We ran HISS on CuPd₂In in #225 (on the lattice of HfPd2In) and found that its DOS within ~0.2 eV of EF is 0.327 states/eV per atom and its average electron speed at the Fermi level is 10.32 10⁵ m/s.